Crystal & Space group & Case & Functional & Remark & Result \\
\hline
Se2Ta & R-3m & - & DFT (LDA) & - & D(E) averaged from about 0.2 eV below to about 0.2 eV above EF 0.562 states/eV per atom; Fermi-surface average of vF 4.820 10⁵ m/s \\
monoclinic As2Se3 & - & antimony-on-selenium substitution (site 2 of 3), substitution level 1/24 & r²SCAN+D3(BJ) & - & lattice parameter a 4.337 Å; length of lattice vector b 10.04 Å; unit-cell parameter c 12.86 Å; average bond length at the dopant site (2 nearest neighbors) 2.658 Å; relative change in mean atomic volume 0.639 % \\
In5S7 & C2/m & neutral missing indium atom (site 3 of 3), 36 atoms per supercell & DFT-r2SCAN & - & D(E) averaged from about 0.4 eV below to about 0.4 eV above EF 0.021 states/eV per atom \\
HfPt4Se9Te & P3m1 & neutral missing platinum atom (site 2 of 4), 45 atoms per supercell & r²SCAN+D3(BJ) & - & D(E) averaged from about 0.4 eV below to about 0.4 eV above EF 0.276 states/eV per atom \\
Hf4S4SeTe3 & P3m1 & niobium-on-hafnium substitution (next to 3 S and 3 Se), substitution level 1/12 & r²SCAN+D3(BJ) & - & D(E) averaged from about 0.4 eV below to about 0.4 eV above EF 0.333 states/eV per atom \\
CoMnPtTi & F-43m & niobium-on-titanium substitution, substitution level 1/8 & PET-OMat-S (machine-learned potential) & - & substitutional energy 1.1 eV \\
Li2TiN2 & P-3m1 & (11-20) surface, 4.6 Å film & DFT-HSE06 & - & ionization potential (IP) 4.3 eV \\
Rb2I2Cl11F & P1 & middle pair & DFT-HSE06 & doubtful: the cells may differ in a second way, such as a distortion that only some of them made, so their differences needn't come from the stated change & computed largest gap near EF 2.795 eV; computed E_gap (HOMO-LUMO) 2.795 eV \\
AsBaCdF & P4/nmm & (100) slab, 13.1-Å-thick slab & DFT-PBEsol & - & electron affinity χ 2.6 eV \\
ScTi4Ir5 & P4/mmm & (101) surface, 8.7 Å film & DFT-PBEsol & - & surface energy γ 2.7 J m-2 \\
MgRhSi2 & Cmcm & - & DFT-PBEsol & - & D(E) averaged from about 0.4 eV below to about 0.4 eV above EF 0.270 states/eV per atom \\
C2Zr3 & R-3m & (11-20) slab, 8.3-Å-thick slab & DFT-HSE06 & - & electron work function 2.9 eV \\
Cu6PdPt5 & P2/m & silver-on-platinum substitution (next to 8 Cu and 4 Pt), substitution level 1/10 & DFT (LDA) & doubtful: it includes the strain energy of another functional's geometry & substitutional energy 0.2 eV \\
CuRh4 & I4/m & (110) slab, 8.4-Å-thick slab & HISS & - & electron work function 4.5 eV \\
B1 NpTe & - & (110) slab, 10.8-Å-thick slab & DFT-PBEsol & - & surface energy γ 1.0 J m-2 \\
Pd5ScZn4 & P4/mmm & (110) slab, 9.0-Å-thick slab & DFT-r2SCAN & - & surface energy γ 1.2 J m-2 \\